DFT results

Formula & Symmetry & Theory & Remark & Result \\
\hline
RhCo2Sn & No. 123 & WC & - & net magnetization 0.76 μB/atom \\
SrCaGaSbO6 & No. 82 & r2SCAN meta-GGA & doubtful & harmonic mean of the directional hole effective masses 1.448 m_0 \\